DFT results

| formula | system | method | remark | initial-state O 1s binding-energy shift (relative to its element's mean in the defect-free film) [eV] | initial-state O 1s binding-energy shift (relative to the same atom without the defect) [eV] |
|---|---|---|---|---|---|
| amorphous InGaZnO₄ quenched at 270 K/ps | O atom (bonded to 2 In and 2 Ga; 3.79 Å from the defect) at an O vacancy (charge +2; the missing O was bonded to 3 In; nearest metals In at 2.3 Å, In at 2.5 Å, In at 2.7 Å, In at 3.2 Å and Ga at 3.5 Å) | DFT (r2SCAN) | not checked against measurements; a learned potential made the glass; without the cell's charged background, about 0.2 eV higher per unit of positive charge; with the core hole its sign may differ | 0.01 | -0.54 |